DFT results

Task: estimate the DFT (r2SCAN) result for EuHfO3Cl (C2/m).
Answer: Hf–O nearest-neighbor distance 1.99 Å, Eu–O nearest-neighbor distance 2.24 Å and Eu–Cl nearest-neighbor distance 2.88 Å